DFT results

- NbW (space group Cmme): HSE06 (remark: doubtful: it includes the strain energy of another functional's geometry) ΔEf 0.0 eV/atom
- PtSe2 (space group Pnnm): MS0 mean density of states in a window of roughly ±0.2 eV centred on EF 0.449 states/eV per atom
- Ga2AlBN4 (space group P3m1): GGA-PBEsol me* 0.30 m_e
- Ta2Nb7 (space group C2/m), +2% biaxial strain in the (100) plane: GGA-PBEsol (remark: doubtful) energy relative to the unstrained structure 4.970 meV atom⁻¹